Relaxed structures from a DFT study of interstitial O near the interface of SiO2 on Si(111)

They can include metastable forms and reference structures, such as a clean host or a free molecule. Learned potentials proposed many of the starting structures, and made any amorphous part.

A periodic cell (H6O86Si182), relaxed in r2SCAN:
274
Lattice="11.5491 0 0 0 13.3358 0 -0.2515 0.7446 30.4363" pbc="T T T"
Si 7.618 0.226 0.625
Si 9.579 3.637 0.568
Si 5.728 10.341 0.594
Si 11.456 0.315 0.715
Si 1.989 3.477 0.75
Si 3.827 7.016 0.702
Si 1.894 10.303 0.689
Si 9.596 10.285 0.695
Si 3.809 0.4 0.775
Si 5.695 3.62 0.809
Si 0.072 6.88 0.765
Si 7.659 6.819 0.863
Si 7.671 2.483 1.38
Si 7.634 9.144 1.365
Si 11.53 9.151 1.439
Si 1.87 12.54 1.423
Si 11.491 2.535 1.461
Si 1.98 5.753 1.469
Si 9.652 5.802 1.52
Si 3.827 9.224 1.473
Si 5.701 12.517 1.472
Si 9.551 12.503 1.476
Si 5.678 5.834 1.584
Si 3.852 2.51 1.751
Si 7.669 2.485 3.774
Si 11.499 2.513 3.831
Si 1.925 5.795 3.836
Si 3.819 9.189 3.828
Si 7.65 9.157 3.76
Si 11.508 9.154 3.803
Si 1.87 12.512 3.799
Si 5.714 12.501 3.832
Si 9.565 12.497 3.828
Si 5.708 5.835 3.914
Si 9.616 5.809 3.864
Si 3.819 2.498 4.039
Si 9.575 1.386 4.61
Si -0.015 4.716 4.647
Si 7.663 4.706 4.601
Si 1.891 8.042 4.579
Si 5.733 8.074 4.626
Si 9.572 8.053 4.592
Si 3.784 11.403 4.627
Si 7.639 11.371 4.594
Si 11.498 11.383 4.59
Si 1.85 1.374 4.656
Si 5.769 1.37 4.659
Si 3.809 4.728 4.733
Si 1.881 8.045 6.943
Si 1.855 1.368 7.013
Si 5.749 1.368 7.006
Si 9.571 1.381 6.971
Si -0.034 4.717 6.995
Si 7.659 4.715 6.96
Si 5.731 8.065 6.982
Si 9.572 8.053 6.962
Si -0.058 11.381 6.953
Si 3.789 11.39 6.988
Si 7.647 11.372 6.958
Si 3.803 4.722 7.056
Si 1.856 10.262 7.743
Si 7.661 0.249 7.771
Si 3.799 0.273 7.785
Si 11.474 0.253 7.781
Si 1.87 3.595 7.792
Si 5.745 3.599 7.765
Si 9.575 3.607 7.751
Si -0.045 6.948 7.751
Si 7.646 6.939 7.762
Si 3.8 6.955 7.771
Si 5.72 10.283 7.77
Si 9.571 10.272 7.759
Si 7.648 0.248 10.123
Si -0.083 0.251 10.142
Si 1.867 3.597 10.136
Si 5.747 3.599 10.109
Si 9.57 3.61 10.102
Si -0.043 6.946 10.112
Si 3.795 6.943 10.118
Si 7.64 6.941 10.13
Si 1.843 10.252 10.099
Si 5.719 10.278 10.128
Si 9.569 10.275 10.127
Si 3.795 0.27 10.152
Si -0.075 2.487 10.889
Si 3.814 2.517 10.893
Si 7.662 2.472 10.889
Si 1.875 5.822 10.908
Si 5.706 5.814 10.904
Si 9.579 5.838 10.883
Si -0.076 9.151 10.944
Si 3.777 9.167 10.877
Si 7.647 9.17 10.916
Si 1.851 12.466 10.886
Si 5.722 12.49 10.939
Si 9.541 12.482 10.965
Si -0.073 2.488 13.233
Si 3.824 2.541 13.239
Si 7.67 2.466 13.237
Si 9.589 5.842 13.233
Si 3.764 9.163 13.216
Si 1.838 12.449 13.233
Si 1.881 5.819 13.268
Si 5.694 5.801 13.264
Si -0.096 9.14 13.323
Si 7.648 9.173 13.28
Si 5.717 12.489 13.306
Si 9.512 12.488 13.341
Si 1.892 1.373 13.854
Si 7.669 4.702 13.933
Si 5.697 8.052 13.936
Si 5.723 1.405 14.028
Si -0.052 4.707 14.023
Si 1.866 8.037 14.044
Si 3.774 11.365 14.032
Si 9.579 1.39 14.117
Si 9.516 8.02 14.144
Si -0.112 11.377 14.079
Si 3.771 4.73 14.174
Si 7.598 11.356 14.2
Si 1.927 1.348 16.14
Si 7.686 4.667 16.247
Si 5.679 8.05 16.248
Si 5.715 1.412 16.372
Si -0.031 4.716 16.372
Si 1.867 8.034 16.395
Si 3.739 11.35 16.38
Si 11.377 11.368 16.441
Si 9.603 1.41 16.508
Si 9.47 7.956 16.547
Si 3.761 4.732 16.616
Si 7.55 11.328 16.627
Si 3.796 13.589 17.048
Si 5.788 3.646 17.149
Si 7.429 6.803 17.146
Si 1.768 10.269 17.095
Si 0.063 13.63 17.081
Si 1.8 3.458 17.154
Si 9.602 3.681 17.236
Si -0.049 6.926 17.183
Si 7.611 13.643 17.175
Si 3.836 7.046 17.282
Si 5.55 10.152 17.282
Si 9.497 10.173 17.34
H 3.748 13.627 18.529
O 0.517 0.476 18.669
O 1.5 3.017 18.736
O 6.855 6.499 18.689
O 1.667 10.277 18.728
O 7.438 0.536 18.798
O 6.112 3.892 18.758
O 9.705 3.911 18.876
O 4.098 7.426 18.89
O 5.23 9.829 18.891
O 9.58 9.983 18.992
Si 0.168 6.807 19.515
Si 1.171 1.661 19.564
Si 6.517 5.203 19.632
Si 4.525 8.693 19.845
H 1.213 5.826 19.888
O 10.259 6.258 20.068
O 0.599 8.27 20.129
O 8.022 11.712 20.14
Si 9.48 4.826 20.207
Si 1.618 9.542 20.157
Si 8.015 13.32 20.186
O 2.51 1.133 20.294
O 9.501 0.549 20.417
O 7.89 4.957 20.436
Si 8.919 10.399 20.412
O 3.142 9.164 20.542
O 0.116 1.945 20.748
O 5.27 5.4 20.657
O 7.963 9.262 21.036
O 5.537 8.408 21.096
O 1.12 10.651 21.209
O 7.11 13.833 21.38
Si 10.646 0.923 21.48
O 10.01 4.12 21.535
O 10.06 10.682 21.506
O 4.681 1.433 21.613
Si 3.085 1.49 21.754
O -0.158 12.897 21.915
Si 6.673 9.148 22.011
Si -0.097 11.29 22.032
O 2.657 2.984 22.215
Si 5.169 5.522 22.268
Si 5.969 0.895 22.405
O 6.154 10.594 22.512
O 1.377 6.758 22.632
O 10.111 1.787 22.748
O 6.619 6.099 22.672
O 3.924 6.448 22.77
Si 10.401 3.386 22.9
O 2.48 13.802 22.871
O 5.103 4.102 23.036
H 0.525 7 23.001
O 0.382 3.692 23.214
O 5.494 12.979 23.267
O 6.578 2.001 23.4
O 7.093 8.423 23.421
Si 1.911 3.447 23.581
O 0.126 10.866 23.568
Si 2.562 6.334 23.657
Si 5.96 11.544 23.807
Si 7.006 6.914 23.996
Si 5.949 3.278 24.134
O 9.631 3.997 24.163
O 2.497 4.808 24.179
Si 2.035 0.702 24.422
O 8.395 6.336 24.629
O 2.061 2.291 24.703
O 4.716 11.085 24.724
O 7.311 11.68 24.663
O 0.499 13.539 24.651
O 7.158 4.079 24.82
O 2.401 7.199 25.028
Si 0.72 10.583 25.023
Si 8.586 4.771 25.084
O 5.781 6.668 25.05
O 4.942 2.861 25.329
O 2.263 10.897 25.253
O 9.36 12.856 25.292
O 0.545 9.025 25.353
O 3.117 13.294 25.363
Si 3.568 11.759 25.64
Si 10.889 13.064 25.687
Si 1.509 7.973 26.128
O -0.156 11.504 26.065
Si 7.924 12.166 26.103
H 10.064 11.089 26.414
O 9.039 4.668 26.633
Si 5.715 6.283 26.627
O 9.113 11.003 26.817
O 7.544 13.596 26.813
Si 5.05 3.255 26.897
O 5.735 4.719 27.001
O 0.413 7.126 26.998
O 10.97 13.958 27.01
O 6.752 11.299 27.076
O 7.064 6.962 27.17
O 2.509 8.678 27.191
O 4.089 11.679 27.166
O 4.38 6.869 27.283
O 3.602 3.323 27.579
O 5.908 2.144 27.678
O 10.929 3.176 27.765
O 5.037 9.334 27.772
Si 5.395 10.929 27.823
Si 7.293 1.364 27.939
O 8.47 2.45 27.886
Si 9.416 3.735 27.905
O 1.56 1.772 27.96
Si 3.872 8.239 27.958
O 10.655 9.309 27.981
Si -0.038 1.693 28.066
O 9.505 6.994 28.077
Si 10.956 7.702 28.13
Si 9.281 10.135 28.227
Si 7.992 7.507 28.328
O 8.046 9.131 28.37
Si 2.691 2.643 28.707
O 9.279 4.478 29.345
O 7.283 0.739 29.431
O 5.448 11.303 29.404
O 11.056 1.147 29.515
O 3.553 7.921 29.502
O 9.38 11.144 29.46
O 3.544 1.598 29.616
O 1.994 3.826 29.59
O 0.057 7.458 29.574
H 1.656 11.021 29.631
O 7.327 7.076 29.717
H 5.271 4.384 29.764

A periodic cell (H6O86Si182), relaxed in r2SCAN:
274
Lattice="11.5491 0 0 0 13.3358 0 -0.2515 0.7446 30.4363" pbc="T T T"
Si 9.57 3.624 0.555
Si 7.629 0.195 0.658
Si 0.058 6.916 0.746
Si 3.784 6.949 0.745
Si 1.889 10.282 0.713
Si 9.599 10.27 0.652
Si 11.449 0.3 0.751
Si 3.8 0.393 0.799
Si 1.986 3.472 0.767
Si 5.692 3.599 0.818
Si 5.672 10.314 0.76
Si 7.655 6.848 0.855
Si 7.668 2.463 1.385
Si 7.639 9.153 1.396
Si 1.868 12.522 1.44
Si 11.484 2.527 1.466
Si 1.925 5.735 1.5
Si 9.643 5.802 1.49
Si 3.78 9.161 1.54
Si 11.514 9.157 1.473
Si 5.692 12.523 1.526
Si 9.554 12.469 1.495
Si 5.686 5.819 1.575
Si 3.845 2.503 1.772
Si 7.662 2.471 3.782
Si 11.488 2.501 3.838
Si 9.606 5.8 3.847
Si 7.647 9.149 3.786
Si 11.49 9.148 3.833
Si 1.862 12.497 3.817
Si 9.558 12.472 3.847
Si 1.89 5.78 3.862
Si 5.703 5.82 3.909
Si 3.789 9.153 3.881
Si 5.705 12.502 3.877
Si 3.809 2.489 4.058
Si 9.567 1.368 4.613
Si 7.657 4.694 4.601
Si 1.86 8.021 4.619
Si 9.561 8.035 4.612
Si 5.727 8.054 4.639
Si 3.773 11.384 4.646
Si 7.631 11.36 4.62
Si 11.491 11.372 4.619
Si 1.839 1.361 4.667
Si 5.761 1.369 4.687
Si 3.796 4.722 4.734
Si 11.507 4.699 4.664
Si 1.842 1.353 7.022
Si 5.739 1.36 7.029
Si 9.561 1.364 6.976
Si -0.053 4.699 7.01
Si 7.65 4.7 6.964
Si 1.86 8.025 6.975
Si 5.722 8.046 6.994
Si 9.56 8.032 6.982
Si 3.777 11.374 7.005
Si 7.638 11.357 6.98
Si 11.482 11.365 6.977
Si 3.791 4.71 7.059
Si 7.652 0.236 7.782
Si 11.462 0.24 7.794
Si 3.786 0.26 7.797
Si 1.858 3.581 7.796
Si 5.734 3.592 7.777
Si 9.56 3.587 7.761
Si -0.062 6.926 7.776
Si 3.789 6.938 7.785
Si 7.634 6.92 7.779
Si 1.845 10.245 7.764
Si 5.709 10.264 7.781
Si 9.56 10.253 7.777
Si 1.855 3.58 10.14
Si 5.735 3.588 10.121
Si 9.556 3.589 10.109
Si -0.056 6.923 10.133
Si 3.786 6.922 10.13
Si 7.626 6.922 10.146
Si 1.835 10.233 10.118
Si 5.708 10.259 10.137
Si 9.557 10.254 10.144
Si 7.638 13.57 10.13
Si 3.78 0.256 10.163
Si 11.453 13.57 10.152
Si -0.086 2.47 10.896
Si 3.801 2.504 10.903
Si 7.649 2.456 10.898
Si 1.867 5.801 10.92
Si 5.694 5.797 10.928
Si 9.564 5.814 10.892
Si 3.77 9.144 10.889
Si 7.633 9.151 10.93
Si 1.837 12.449 10.897
Si 5.711 12.475 10.936
Si -0.086 9.13 10.956
Si 9.528 12.465 10.973
Si 7.658 2.449 13.245
Si -0.084 2.469 13.239
Si 3.81 2.529 13.249
Si 9.574 5.814 13.237
Si 3.762 9.136 13.226
Si 1.82 12.428 13.243
Si 1.876 5.793 13.278
Si 5.681 5.782 13.291
Si -0.104 9.116 13.331
Si 7.631 9.153 13.294
Si 5.706 12.476 13.297
Si 9.495 12.471 13.346
Si 1.881 1.354 13.86
Si 5.709 1.39 14.027
Si -0.063 4.688 14.026
Si 7.657 4.68 13.951
Si 1.862 8.011 14.047
Si 5.689 8.028 13.973
Si 3.768 11.345 14.013
Si 9.566 1.373 14.123
Si 9.504 7.993 14.134
Si 11.414 11.352 14.084
Si 3.76 4.71 14.208
Si 7.577 11.343 14.202
Si 1.911 1.322 16.145
Si 7.675 4.637 16.265
Si 5.676 8.022 16.293
Si 3.733 11.327 16.349
Si 5.694 1.398 16.367
Si -0.04 4.699 16.371
Si 1.872 8.009 16.395
Si 11.335 11.328 16.444
Si 9.593 1.393 16.513
Si 9.457 7.916 16.525
Si 7.515 11.324 16.626
Si 3.748 4.711 16.663
Si 1.759 10.254 17.039
Si 3.785 13.557 17.037
Si 0.043 13.587 17.068
Si 1.775 3.43 17.169
Si 5.781 3.62 17.177
Si 9.602 3.663 17.25
Si 7.431 6.766 17.179
Si -0.052 6.913 17.17
Si 7.59 13.644 17.175
Si 3.83 7.033 17.335
Si 5.527 10.137 17.301
Si 9.431 10.122 17.319
H 3.755 13.565 18.517
O 1.421 2.985 18.737
O 6.904 6.446 18.737
O 1.719 10.287 18.668
O 0.507 13.75 18.652
O 7.41 0.579 18.795
O 6.139 3.849 18.783
O 9.73 3.905 18.888
O 4.095 7.43 18.942
O 5.204 9.836 18.914
O 9.398 9.847 18.961
Si 1.141 1.606 19.549
Si 0.126 6.861 19.504
Si 6.557 5.145 19.674
Si 4.49 8.72 19.888
H 1.172 5.91 19.951
O 10.21 6.299 20.03
O 7.863 11.663 20.002
O 0.527 8.353 20.068
Si 1.589 9.593 20.106
Si 7.983 13.265 20.143
O 2.524 1.101 20.214
Si 9.52 4.828 20.218
O 9.524 13.686 20.345
Si 8.778 10.38 20.358
O 7.926 4.876 20.49
O 3.089 9.194 20.549
O 0.081 1.841 20.738
O 5.304 5.344 20.693
O 1.063 10.771 21.068
O 5.47 8.475 21.172
O 7.875 9.326 21.167
O 9.979 10.789 21.331
O 7.176 13.768 21.41
Si 10.569 0.859 21.463
O 4.772 1.447 21.488
O 10.187 4.193 21.528
Si 3.172 1.541 21.618
Si -0.18 11.291 21.931
O 2.696 3.061 21.969
Si 6.583 9.191 22.141
O 11.315 12.897 22.082
Si 5.182 5.513 22.299
Si 5.995 0.879 22.377
O 9.859 1.788 22.592
O 1.525 7.337 22.584
O 6.639 6.075 22.692
O 6.053 10.588 22.745
O 2.646 0.566 22.804
O 3.964 6.492 22.756
Si 10.396 3.308 22.854
H 0.72 7.683 22.976
O 5.056 4.131 23.137
O 0.39 3.177 23.214
O 6.587 2.03 23.332
O 5.502 13.009 23.288
Si 1.948 3.46 23.361
O -0.017 10.579 23.37
Si 2.541 6.51 23.539
O 7.033 8.4 23.506
O 2.131 4.982 23.764
Si 7.006 6.877 24.032
Si 5.81 11.601 24.003
Si 5.99 3.271 24.144
O 9.728 4.038 24.119
Si 2.44 0.888 24.385
O 2.511 2.499 24.535
O 8.426 6.337 24.631
O 7.239 4.057 24.774
Si 0.743 10.524 24.761
O 2.219 11.077 24.848
O 0.925 13.766 24.803
O 7.229 11.755 24.86
Si 8.652 4.769 25.048
O 2.449 7.134 25.046
O 4.636 11.22 25.001
O 5.795 6.562 25.088
O 0.658 9.032 25.311
O 3.506 13.463 25.304
O 5.078 2.809 25.387
O 11.305 11.585 25.698
Si 3.294 11.913 25.882
H 10.346 11.419 26.016
Si 1.569 7.955 26.118
Si 0.595 13.011 26.188
Si 7.57 11.971 26.416
O 9.082 4.662 26.607
Si 5.763 6.208 26.674
O 9.046 11.249 26.775
O 7.621 13.524 26.846
Si 5.114 3.197 26.949
O 1.876 12.423 26.876
O 0.434 7.168 26.987
O 5.84 4.646 27.071
O 11.076 13.837 27.058
O 7.097 6.946 27.172
O 2.58 8.632 27.182
O 4.414 6.761 27.341
O 3.953 11.493 27.332
O 6.569 11.202 27.376
O 3.649 3.304 27.596
O 5.899 2.037 27.745
O 10.895 3.118 27.742
O 8.439 2.44 27.832
O 10.675 9.402 27.783
Si 9.401 3.718 27.881
Si 7.317 1.315 27.973
O 1.549 1.829 27.989
Si 3.848 8.094 28.042
O 5.026 9.187 28.046
Si -0.042 1.672 28.107
O 9.543 7.051 28.077
Si 10.971 7.808 28.082
Si 9.317 10.25 28.073
Si 5.176 10.8 28.055
O 8.106 9.198 28.188
Si 8.027 7.585 28.283
Si 2.713 2.661 28.729
O 9.263 4.448 29.327
O 9.425 11.12 29.421
O 11.032 1.145 29.548
O 0.054 7.654 29.548
O 3.401 7.732 29.541
O 7.355 14.023 29.458
O 3.535 1.597 29.642
O 2.03 3.859 29.604
O 5.26 11.281 29.586
O 7.351 7.22 29.685
H 1.665 10.986 29.657
H 5.262 4.356 29.775

A periodic cell (H6O86Si182, charge -2), relaxed in r2SCAN:
274
Lattice="11.5491 0 0 0 13.3358 0 -0.2515 0.7446 30.4363" pbc="T T T"
Si 9.511 3.622 0.56
Si 7.592 0.207 0.662
Si 11.42 0.287 0.701
Si 1.93 3.461 0.747
Si 0.007 6.902 0.738
Si 3.726 6.933 0.742
Si 1.825 10.283 0.717
Si 5.591 10.342 0.688
Si 9.567 10.266 0.682
Si 3.761 0.398 0.788
Si 5.643 3.603 0.824
Si 7.588 6.851 0.848
Si 7.568 9.169 1.347
Si 7.617 2.467 1.402
Si 11.432 2.513 1.44
Si 1.83 12.527 1.439
Si 1.87 5.723 1.499
Si 9.584 5.806 1.48
Si 11.47 9.139 1.493
Si 3.731 9.16 1.507
Si 5.652 12.529 1.511
Si 9.523 12.478 1.486
Si 5.632 5.82 1.588
Si 3.79 2.505 1.762
Si 7.625 2.474 3.793
Si 11.452 2.496 3.822
Si 9.568 5.804 3.839
Si 11.46 9.142 3.845
Si 7.599 9.16 3.752
Si 1.831 12.501 3.815
Si 9.531 12.483 3.84
Si 1.854 5.777 3.861
Si 5.666 5.823 3.92
Si 3.757 9.155 3.858
Si 5.673 12.5 3.865
Si 3.771 2.49 4.052
Si 9.539 1.371 4.612
Si 7.627 4.699 4.601
Si 11.472 4.696 4.649
Si 1.838 8.017 4.611
Si 9.519 8.042 4.592
Si 5.695 8.061 4.628
Si 3.746 11.382 4.632
Si 7.605 11.362 4.602
Si 11.464 11.372 4.609
Si 1.806 1.362 4.661
Si 5.726 1.367 4.675
Si 3.763 4.72 4.732
Si 1.822 1.355 7.018
Si 5.718 1.36 7.019
Si 9.545 1.367 6.976
Si 7.633 4.704 6.963
Si 11.477 4.699 6.998
Si 1.849 8.024 6.967
Si 9.538 8.037 6.966
Si 5.705 8.053 6.986
Si 3.761 11.374 6.995
Si 7.622 11.357 6.966
Si 11.467 11.368 6.97
Si 3.773 4.711 7.058
Si 1.834 10.242 7.749
Si 7.636 0.234 7.768
Si 11.449 0.239 7.785
Si 3.772 0.258 7.782
Si 1.844 3.583 7.787
Si 5.722 3.591 7.762
Si 9.549 3.588 7.753
Si 3.78 6.94 7.774
Si 7.621 6.923 7.766
Si 11.473 6.928 7.752
Si 5.698 10.268 7.769
Si 9.548 10.255 7.76
Si 3.786 0.253 10.15
Si 1.861 3.581 10.134
Si 5.744 3.585 10.106
Si 9.565 3.589 10.103
Si -0.049 6.923 10.113
Si 3.794 6.92 10.121
Si 7.636 6.921 10.134
Si 1.843 10.228 10.104
Si 5.716 10.26 10.127
Si 9.566 10.253 10.128
Si 7.641 13.565 10.12
Si 11.459 13.566 10.144
Si -0.074 2.466 10.885
Si 3.815 2.501 10.88
Si 7.662 2.451 10.879
Si 1.876 5.803 10.904
Si 5.709 5.793 10.904
Si 9.579 5.815 10.877
Si -0.075 9.125 10.936
Si 3.783 9.142 10.875
Si 7.646 9.15 10.91
Si 1.851 12.444 10.875
Si 5.718 12.471 10.926
Si 9.538 12.461 10.956
Si 7.686 2.443 13.228
Si -0.059 2.467 13.229
Si 3.838 2.525 13.228
Si 9.604 5.814 13.226
Si 3.785 9.136 13.214
Si 1.847 12.423 13.222
Si 1.899 5.799 13.267
Si 5.712 5.779 13.265
Si -0.081 9.112 13.315
Si 7.659 9.151 13.274
Si 5.723 12.468 13.293
Si 9.521 12.467 13.332
Si 1.912 1.348 13.83
Si 7.689 4.675 13.926
Si 5.719 8.024 13.942
Si 5.74 1.385 14.006
Si -0.03 4.682 14.014
Si 1.889 8.018 14.04
Si 3.787 11.337 14.014
Si 9.597 1.367 14.11
Si 9.533 7.992 14.122
Si -0.099 11.349 14.057
Si 3.796 4.71 14.171
Si 7.609 11.335 14.181
Si 1.958 1.325 16.114
Si 7.725 4.641 16.243
Si 5.742 1.396 16.348
Si 5.719 8.021 16.261
Si 0.01 4.69 16.364
Si 1.912 8.022 16.396
Si 3.765 11.324 16.362
Si 11.4 11.343 16.415
Si 9.632 1.389 16.506
Si 9.5 7.928 16.52
Si 3.804 4.714 16.617
Si 7.571 11.313 16.606
Si 3.83 13.565 17.024
Si 1.848 3.432 17.137
Si 5.831 3.621 17.147
Si 1.792 10.259 17.089
Si 0.095 13.601 17.053
Si 9.646 3.66 17.236
Si 7.475 6.771 17.156
Si -0.011 6.91 17.154
Si 7.63 13.628 17.162
Si 3.876 7.028 17.298
Si 5.579 10.134 17.271
Si 9.516 10.148 17.299
H 3.789 13.598 18.505
O 0.568 13.763 18.645
O 1.568 2.975 18.726
O 6.94 6.45 18.72
O 1.677 10.302 18.731
O 7.426 0.521 18.795
O 6.169 3.848 18.766
O 9.759 3.893 18.887
O 4.149 7.415 18.916
O 5.262 9.83 18.896
O 9.581 9.945 18.962
Si 1.22 1.615 19.531
Si 0.172 6.819 19.479
Si 6.584 5.149 19.645
Si 4.55 8.703 19.848
H 1.192 5.829 19.898
O 10.245 6.292 20.018
O 0.61 8.278 20.113
Si 1.631 9.548 20.145
O 7.969 11.658 20.089
Si 8.036 13.267 20.147
Si 9.542 4.828 20.201
O 2.548 1.067 20.279
O 9.557 13.759 20.329
Si 8.914 10.376 20.363
O 7.948 4.882 20.479
O 3.155 9.171 20.533
O 0.143 1.911 20.698
O 5.326 5.351 20.667
O 5.545 8.462 21.134
O 8.008 9.23 21.054
O 1.127 10.633 21.233
Si 10.651 0.901 21.409
O 10.048 10.748 21.439
O 7.225 13.786 21.416
O 4.782 1.385 21.545
O 10.193 4.207 21.53
Si 3.182 1.452 21.7
O -0.129 12.915 21.939
Si 6.722 9.145 22.035
Si -0.105 11.301 22.008
O 2.725 2.949 22.138
Si 5.194 5.499 22.271
Si 6.046 0.87 22.394
O 9.999 1.802 22.594
O 1.391 6.813 22.581
O 6.31 10.617 22.58
O 6.638 6.088 22.675
O 3.94 6.431 22.749
Si 10.44 3.349 22.86
H 0.597 7.209 22.946
O 2.671 13.764 22.859
O 5.114 4.097 23.077
O 0.429 3.386 23.275
O 5.585 12.971 23.301
O 6.608 2.002 23.383
O 7.109 8.403 23.446
Si 1.998 3.373 23.529
Si 2.554 6.336 23.606
O -0.013 10.858 23.553
Si 6.036 11.545 23.87
Si 7.021 6.888 24.008
Si 5.991 3.267 24.149
O 9.691 4.017 24.114
O 2.446 4.802 24.072
H 9.452 12.437 24.289
Si 2.295 0.698 24.421
O 8.421 6.328 24.629
O 2.377 2.289 24.668
O 0.778 13.591 24.692
O 7.218 4.064 24.797
O 4.813 11.023 24.778
O 7.336 11.709 24.84
O 2.293 10.885 24.931
O 9.718 13.157 24.862
O 5.788 6.62 25.048
O 2.37 7.147 25.007
Si 0.714 10.585 24.961
Si 8.642 4.76 25.061
O 0.579 9.022 25.286
O 5.029 2.84 25.373
O 3.335 13.236 25.365
Si 3.553 11.644 25.58
Si 11.126 13.07 25.645
O 0.006 11.549 26.048
Si 1.466 7.936 26.093
Si 7.536 11.968 26.441
O 9.082 4.654 26.61
Si 5.726 6.273 26.638
O 7.447 13.526 26.844
Si 5.08 3.256 26.938
O 8.928 11.285 26.904
O 10.96 13.984 26.942
O 5.796 4.71 27.026
O 0.335 7.132 26.954
O 7.034 7.04 27.15
O 2.469 8.597 27.179
O 6.356 11.209 27.218
O 3.76 11.409 27.166
O 4.35 6.798 27.267
O 3.616 3.331 27.588
O 5.901 2.138 27.747
O 8.472 2.397 27.766
O 10.918 3.162 27.805
O 10.62 9.369 27.789
O 1.557 1.786 27.918
Si 9.396 3.704 27.891
Si 7.284 1.344 27.964
Si 3.746 8.075 28.036
Si 5.023 10.816 28.003
Si -0.041 1.671 28.051
O 9.46 7.045 28.088
Si 10.899 7.783 28.08
O 4.887 9.21 28.055
Si 9.301 10.27 28.106
Si 7.961 7.62 28.306
O 8.062 9.232 28.271
Si 2.677 2.648 28.706
O 9.175 4.423 29.325
O 7.318 0.731 29.451
O 11.069 1.082 29.484
O 0.007 7.61 29.533
O 3.34 7.664 29.526
O 9.466 11.114 29.464
O 5.088 11.372 29.504
O 3.503 1.587 29.617
O 1.967 3.827 29.578
O 7.253 7.202 29.675
H 1.579 10.988 29.659
H 5.223 4.369 29.777
